NbReS2Te2 (Pmn21), +2.4% biaxial strain in the (001) plane / r2SCAN+D3(BJ) / longest distance from Nb to its first shell of neighbours 2.919 Å / strain normal to the (001) plane -2.481 %